Calculated properties

Task: estimate the r²SCAN result for tetragonal Pd<sub>7</sub>Ge<sub>2</sub>Bi in No. 139.
Answer: n(Pd 4d) per atom summed over filled states 9.3, DOS-weighted average of E − E<sub>F</sub> over occupied Pd 4d states -3.23 eV, n(Ge 4s) per atom summed over filled states 1.4, DOS-weighted average of E − E<sub>F</sub> over occupied Ge 4s states -9.62 eV, n(Ge 4p) per atom summed over filled states 2.7 and DOS-weighted average of E − E<sub>F</sub> over occupied Ge 4p states -4.34 eV

Q: What does r²SCAN give for monoclinic Y<sub>5</sub>Ir<sub>2</sub>O<sub>12</sub> in No. 12?
A: The electron mass 2° off the a-axis is 14 m_e, the electron effective mass m<sub>e</sub>* along the b direction is 27 m_e and the electron effective mass in a direction tilted 2 degrees from the perpendicular to the ab plane is 32 m_e.